Calculated properties

According to RPBE, an individual Al adatom on Co(0001) at +1.5% (tensile) in-plane biaxial strain has a d_TS(ad–Co), shortest, lowest-barrier hop of 2.35 Å, a z_TS − z_top(clean) for the lowest-barrier hop of 1.89 Å, a q_Bader(TS), lowest-barrier hop of 0.80 e and an adatom local spin magnetic moment, magnitude, by Hirshfeld analysis at the saddle of the minimum-barrier hop of 0.00 μ_B.